Computed values

Task: estimate the DFT-r2SCAN result for NaZnMoO4(OH) (Pnma).
Answer: optical permittivity ε<sub>opt</sub> 3.23, lattice contribution to the static dielectric constant 7.02, refractive index n 1.80, n<sub>max</sub> − n<sub>min</sub> 0.075, normal-incidence reflectivity from ε<sub>∞</sub> 0.081 and electronic part of the polarisability (α<sub>el</sub>) 11.2 Å³ per formula unit

Task: estimate the DFT-HSE06 result for apatite-type Sr<sub>5</sub>V<sub>3</sub>O<sub>12</sub>Br.
Answer: optical permittivity ε<sub>opt</sub> 3.27, refractive index n 1.81, n<sub>max</sub> − n<sub>min</sub> 0.009, normal-incidence reflectivity from ε<sub>∞</sub> 0.083 and electronic part of the polarisability (α<sub>el</sub>) 34.7 Å³ per formula unit

Task: estimate the DFT-HSE06 result for Cs<sub>2</sub>Te (Pnma).
Answer: optical permittivity ε<sub>opt</sub> 4.05, refractive index n 2.01, n<sub>max</sub> − n<sub>min</sub> 0.052, normal-incidence reflectivity from ε<sub>∞</sub> 0.113 and electronic part of the polarisability (α<sub>el</sub>) 17.5 Å³ per formula unit

Task: estimate the DFT-r2SCAN result for MgV2O6 (Amm2).
Answer: optical permittivity ε<sub>opt</sub> 3.38, lattice contribution to the static dielectric constant 8.65, refractive index n 1.84, n<sub>max</sub> − n<sub>min</sub> 0.472, normal-incidence reflectivity from ε<sub>∞</sub> 0.087 and electronic part of the polarisability (α<sub>el</sub>) 14.1 Å³ per formula unit

Q: What does DFT-HSE06 give for Ba<sub>6</sub>HfO<sub>8</sub> (Fm-3m)?
A: The optical permittivity ε<sub>opt</sub> is 3.43, the refractive index n is 1.85, the n<sub>max</sub> − n<sub>min</sub> is 0.000, the normal-incidence reflectivity from ε<sub>∞</sub> is 0.089 and the electronic part of the polarisability (α<sub>el</sub>) is 33.3 Å³ per formula unit.

Q: What does DFT-r2SCAN give for Sr<sub>2</sub>YAsO<sub>6</sub> (Fm-3m) (remark: has imaginary modes)?
A: The optical permittivity ε<sub>opt</sub> is 3.80, the refractive index n is 1.95, the n<sub>max</sub> − n<sub>min</sub> is 0.000, the normal-incidence reflectivity from ε<sub>∞</sub> is 0.104, the electronic part of the polarisability (α<sub>el</sub>) is 15.0 Å³ per formula unit and the largest ω<sub>LO</sub> among the polar modes is 768 cm⁻¹.

Q: What does DFT-HSE06 give for α-MnB<sub>2</sub>O<sub>4</sub>?
A: The optical permittivity ε<sub>opt</sub> is 3.22, the refractive index n is 1.79, the n<sub>max</sub> − n<sub>min</sub> is 0.024, the normal-incidence reflectivity from ε<sub>∞</sub> is 0.081 and the electronic part of the polarisability (α<sub>el</sub>) is 5.92 Å³ per formula unit.

Task: estimate the DFT-HSE06 result for Mg<sub>2</sub>ZnMoN<sub>4</sub> (I-42m).
Answer: optical permittivity ε<sub>opt</sub> 5.33, refractive index n 2.31, n<sub>max</sub> − n<sub>min</sub> 0.194, normal-incidence reflectivity from ε<sub>∞</sub> 0.156 and electronic part of the polarisability (α<sub>el</sub>) 14.2 Å³ per formula unit